Calculations on Tl2PdHgBr6 (C2/m) with mBEEF (remark: doubtful: it includes the strain energy of another functional's geometry) yield a ΔE$_{f}$ of -0.76 eV/atom. Calculations on HfNi$_{2}$Si$_{2}$ (No. 139) with PET-OMat-S (machine-learned potential) yield a ΔE$_{f}$ of -0.76 eV/atom. With HSE06, we obtain for MgSc3N (Pm-3m) (remark: doubtful: it includes the strain energy of another functional's geometry) a ΔE$_{f}$ of -0.90 eV/atom. With PET-MAD-S 1.6 (machine-learned potential), we obtain for Ta$_{3}$Al$_{2}$Si$_{4}$ (No. 5) a ΔE$_{f}$ of -0.40 eV/atom. With r2SCAN+D3(BJ), we obtain for BaMgBiF (No. 129) a ΔE$_{f}$ of -2.12 eV/atom. Calculations on Sr2NCl (R-3m) with PBEsol yield a ΔE$_{f}$ of -1.53 eV/atom. With HSE06, we obtain for Zr4GeSn3 (P-43m) a ΔE$_{f}$ of 0.50 eV/atom. Calculations on Cs$_{8}$AsPI$_{2}$ (No. 12) with mBEEF (remark: doubtful: it includes the strain energy of another functional's geometry) yield a ΔE$_{f}$ of -0.82 eV/atom.